fluorine in-diffusion at the Al-terminated (001) surface of θ-CuAl$_{2}$, 1.4 F atoms/nm², from its most stable site up to 2.15 Å deep to that 2.15 to 5 Å deep
functional: rev-vdW-DF2 + harmonic transition-state theory
remark: not checked against measurements
log10 of the rate constant in s⁻¹ (200 °C): 7.3
log10 of the rate constant in s⁻¹ (300 °C): 8.3
log10 of the rate constant in s⁻¹ (400 °C): 8.9

O diffusion into the Si-terminated ZrSi$_{2}$(021) surface, axes c < a < b, the most weakly bound atom of an adsorbed layer of 4.9 O atoms/nm² (3 per cell), with the others left on the surface, from its most stable site up to 2.58 Å deep to that 2.58 to 5.16 Å deep
functional: BEEF-vdW + harmonic transition-state theory on rescaled rev-vdW-DF2 geometries and vibrations
remark: not checked against measurements
log10 of the rate constant in s⁻¹ (200 °C): -0.1
log10 of the rate constant in s⁻¹ (300 °C): 2.2
log10 of the rate constant in s⁻¹ (400 °C): 3.8

O out-diffusion at the stepped Ru(10$\bar{1}$5) surface, the most weakly bound atom of an adsorbed layer of 4.9 O atoms/nm² (5 per cell), with the others left on the surface, from its most stable site up to 2.15 Å deep to that on the surface
functional: BEEF-vdW + harmonic transition-state theory on rescaled rev-vdW-DF2 geometries and vibrations
remark: not checked against measurements
log10 of the rate constant in s⁻¹ (200 °C): 12.4
log10 of the rate constant in s⁻¹ (300 °C): 12.5
log10 of the rate constant in s⁻¹ (400 °C): 12.5

amorphous Si:H at 10 at.% H concentration (cell composition H$_{12}$Si$_{108}$), reaction Si-H + HBr → Si-Br + H2 of one molecule with one Si-H bond, at one 1.5 Å bond picked for a low product, with the attacked Si bonded to 1 H and 3 Si, and the leaving H to 1 Si
functional: transition-state theory on r2SCAN+rVV10
remark: not checked against measurements; a learned potential made the glass; may be several orders of magnitude too high; no tunnelling or back reaction
log10 of the rate constant in s⁻¹ (once the molecule is beside the bond, 25 °C): 2.0